We ran HSE06@PBE on In5GaP6 (Pm) (-4.5% uniaxial strain along [010]) and found that its calculated lowest direct band-gap energy E_dir is 1.330 eV.
We ran DFT (PBEsol) on diantimony pentoxide (Sb2O5) (P21/c) (remark: doubtful: this method may have relaxed the cell to another structure than the given one) and found that its calculated lowest direct band-gap energy E_dir is 0.437 eV.